Within DFT-PBE, the (10-10) surface of wurtzite CuCl (P63mc) (10.0 Å film) is found to have an EA of 4.15 eV.